First-principles data

O at the Σ11 (332)[1-10] symmetric tilt grain boundary in fcc Cu, interstitial, 0.83 solute atoms per nm² | r²SCAN + Landauer transport (remark: this method missed its lab check on pure metals' clean boundaries; may not be converged) | impurity-induced excess boundary resistance (resistance × area) 0.084 fΩ m² | specific resistance 0.267 fΩ m² | electron reflection coefficient R (mean) 23.0 % | conductance per area from the Landauer formula 0.8630 ×10¹⁵ S/m²
an extra Cu atom in amorphous W2C, relaxed from the largest voids, mean over sites | r2SCAN (remark: a learned potential made the glass) | Bader charge of Cu at its equilibrium site -0.19 e | Bader volume of Cu at its equilibrium site 10.9 Å3 | local magnetic moment of Cu in the relaxed position 0.0 μB | nearest-neighbour distance from Cu at its equilibrium position 2.06 Å
Si(100)-(2×1), with one Cl on each dimer atom, reaction SnCl4 → SnCl3* + Cl* (opening one of the surface's Si-Si bonds), 1.18 nm² cell, gas at 10 Pa | transition-state theory on optB88-vdW//r²SCAN+rVV10 (remark: r2SCAN+rVV10 missed its lab check on sticking probabilities; a lower path may exist; its electronic state is in doubt) | Arrhenius parameter Ea for the rate constant from the adsorbed state at 250 °C 2.01 eV | log k (base 10, k in s⁻¹) for the surface reaction from the adsorbed state at 250 °C -6.7 | log10 of the back-reaction rate constant in s⁻¹ at 250 °C 7.8 | log10(forward TOF / s⁻¹) at 250 °C, without the back reaction -15.4
Gd-substituted wurtzite GaN (8.33% cation-site substitution), cell and ions relaxed to zero stress, single Ga44Gd4N48 SQS cell | HSE06 (remark: this method missed its lab check; 4f levels left out) | computed bandgap (counting any defect levels) 3.13 eV